DFT results

Crystal  Case  Functional  Lattice constant a [Å]  Lattice constant b [Å]  Height between the outermost atoms [Å]  Mean distance from the doped site to its 3 nearest neighbours [Å]  Change in area per atom [%]
Hf<sub>3</sub>S<sub>4</sub>Se<sub>2</sub>  point defect As<sub>S</sub> (site 1 of 2) in a sheet, sublattice concentration 1/12  DFT-PBE  3.680  19.11  3.319  2.674  -0.699